First-principles data

PBE0-D3(BJ)//ωB97X-D3(BJ) run on gaseous InMeEt, name: ethyl(methyl)indium (remark: not checked against measurements) finished: vertical ionization energy = 6.67 eV, adiabatic ionization energy = 5.73 eV, vertical electron affinity = 0.73 eV, adiabatic electron affinity = 1.17 eV, anion vertical detachment energy = 1.37 eV
ωB97M-V//ωB97X-D3(BJ) run on gaseous Ni(PH3), name: (phosphine)nickel (remark: not checked against measurements; unsure, as CCSD(T) disagrees; the double hybrid and the other functionals disagree) finished: vertical ionization energy = 6.11 eV
PBE0-D3(BJ)//ωB97X-D3(BJ) run on gaseous Pb(OH), name: hydroxolead (remark: not checked against measurements) finished: vertical ionization energy = 7.11 eV, adiabatic ionization energy = 7.01 eV, vertical electron affinity = 0.70 eV, adiabatic electron affinity = 0.81 eV, anion vertical detachment energy = 0.86 eV
r²SCAN-D4//ωB97X-D3(BJ) run on gaseous RuOCl3, name: trichlorooxoruthenium (remark: not checked against measurements) finished: vertical ionization energy = 9.48 eV, adiabatic ionization energy = 9.33 eV, vertical electron affinity = 3.05 eV, adiabatic electron affinity = 3.44 eV, anion vertical detachment energy = 3.55 eV
ωB97M-V//ωB97X-D3(BJ) run on gaseous WFCl2, name: dichlorofluorotungsten (remark: not checked against measurements) finished: vertical ionization energy = 8.66 eV, vertical electron affinity = 1.37 eV
B2GP-PLYP-D3(BJ)//ωB97X-D3(BJ) run on gaseous Ga(O2CH)3, name: tris(formato)gallium (remark: not checked against measurements) finished: vertical ionization energy = 11.42 eV, adiabatic ionization energy (the cation is rearranged) = 10.33 eV, adiabatic electron affinity (the anion is rearranged) = 0.98 eV, anion vertical detachment energy (the anion is rearranged) = 3.53 eV
PBE0-D3(BJ)//ωB97X-D3(BJ) run on gaseous MnOBr, name: bromooxomanganese (remark: not checked against measurements) finished: vertical ionization energy = 10.04 eV, adiabatic ionization energy (the cation is rearranged) = 9.55 eV, vertical electron affinity = 2.48 eV, adiabatic electron affinity = 2.66 eV, anion vertical detachment energy = 2.81 eV
ωB97M-V//ωB97X-D3(BJ) run on gaseous BHEt, name: ethylhydridoboron (remark: not checked against measurements) finished: vertical ionization energy = 7.74 eV
PBE0-D3(BJ)//ωB97X-D3(BJ) run on gaseous W(OMe)2, name: dimethoxotungsten (remark: not checked against measurements; a ground state's spin is unsure) finished: vertical ionization energy = 6.38 eV, adiabatic ionization energy = 6.34 eV
PBE0-D3(BJ)//ωB97X-D3(BJ) run on gaseous ZrI2, name: zirconium diiodide finished: vertical ionization energy = 7.31 eV
B2GP-PLYP-D3(BJ)//ωB97X-D3(BJ) run on gaseous BCl(NEtMe), name: chloro(ethylmethylamido)boron (remark: not checked against measurements) finished: vertical ionization energy = 7.74 eV, adiabatic ionization energy = 6.20 eV, vertical electron affinity = 0.02 eV, adiabatic electron affinity = 0.45 eV, anion vertical detachment energy = 1.04 eV
PBE0-D3(BJ)//ωB97X-D3(BJ) run on gaseous SnMe3F, name: fluorotrimethyltin (remark: not checked against measurements) finished: vertical ionization energy = 9.94 eV, adiabatic ionization energy = 9.09 eV
ωB97M-V//ωB97X-D3(BJ) run on gaseous GaCl2(OtBu), name: (tert-butoxo)dichlorogallium (remark: not checked against measurements) finished: vertical ionization energy = 10.34 eV, adiabatic ionization energy = 9.48 eV, vertical electron affinity = 0.02 eV, adiabatic electron affinity = 1.49 eV, anion vertical detachment energy = 3.01 eV
r²SCAN-D4//ωB97X-D3(BJ) run on gaseous Sr(O2CH)2, name: bis(formato)strontium (remark: not checked against measurements) finished: vertical ionization energy = 9.37 eV, adiabatic ionization energy (the cation is rearranged) = 9.37 eV, adiabatic electron affinity = 0.48 eV, anion vertical detachment energy = 0.74 eV
B2GP-PLYP-D3(BJ)//ωB97X-D3(BJ) run on gaseous SnCl(OH)3, name: chlorotrihydroxotin (remark: not checked against measurements) finished: vertical ionization energy = 11.98 eV, adiabatic ionization energy = 10.80 eV, vertical electron affinity = 0.51 eV, adiabatic electron affinity = 1.59 eV, anion vertical detachment energy = 3.27 eV
CCSD(T)//ωB97X-D3(BJ) run on gaseous PH2(NMe2), name: (dimethylamino)phosphine (remark: not checked against measurements) finished: vertical ionization energy = 8.81 eV, adiabatic ionization energy = 7.88 eV
B2GP-PLYP-D3(BJ)//ωB97X-D3(BJ) run on gaseous HfCp(OH)2, name: (cyclopentadienyl)dihydroxohafnium (remark: not checked against measurements) finished: vertical ionization energy = 5.90 eV, adiabatic ionization energy = 5.84 eV, adiabatic electron affinity = 0.17 eV, anion vertical detachment energy = 0.69 eV
B2GP-PLYP-D3(BJ)//ωB97X-D3(BJ) run on gaseous Fe(PF3)3, name: tris(trifluorophosphine)iron (remark: not checked against measurements; spin-contaminated) finished: vertical ionization energy = 8.33 eV, adiabatic ionization energy = 6.99 eV, vertical electron affinity = 1.90 eV
B2GP-PLYP-D3(BJ)//ωB97X-D3(BJ) run on gaseous AsEt2, name: diethylarsenic (remark: not checked against measurements) finished: vertical ionization energy = 7.74 eV, vertical electron affinity = 0.59 eV, adiabatic electron affinity = 0.76 eV, anion vertical detachment energy = 0.78 eV
PBE0-D3(BJ)//ωB97X-D3(BJ) run on gaseous Fe(dmbd)(CO)2, name: dicarbonyl(2,3-dimethylbutadiene)iron (remark: not checked against measurements; a ground state's spin is unsure) finished: vertical ionization energy = 7.29 eV, adiabatic ionization energy = 6.53 eV, vertical electron affinity = 1.11 eV, adiabatic electron affinity = 1.59 eV
ωB97M-V//ωB97X-D3(BJ) run on gaseous CHF2O, name: difluoromethoxy radical (remark: not checked against measurements) finished: vertical ionization energy = 13.15 eV, adiabatic ionization energy (the cation is rearranged) = 7.30 eV, vertical electron affinity = 3.05 eV, anion vertical detachment energy = 4.36 eV
PBE0-D3(BJ)//ωB97X-D3(BJ) run on gaseous Ge(allyl)2, name: bis(allyl)germanium (remark: not checked against measurements) finished: vertical ionization energy = 7.74 eV, adiabatic ionization energy = 7.29 eV, adiabatic electron affinity (the anion is rearranged) = 0.52 eV, anion vertical detachment energy (the anion is rearranged) = 1.14 eV
B2GP-PLYP-D3(BJ)//ωB97X-D3(BJ) run on gaseous HfCpF2, name: (cyclopentadienyl)difluorohafnium (remark: not checked against measurements) finished: vertical ionization energy = 6.83 eV, adiabatic ionization energy = 6.73 eV, vertical electron affinity = 0.47 eV, adiabatic electron affinity = 0.55 eV, anion vertical detachment energy = 0.58 eV
B2GP-PLYP-D3(BJ)//ωB97X-D3(BJ) run on gaseous ZnO, name: zinc monoxide (remark: not checked against measurements; spin-contaminated; not a one-electron transition, so may not be a spectrum's first strong band; the neutral has a lower form) finished: vertical ionization energy = 8.98 eV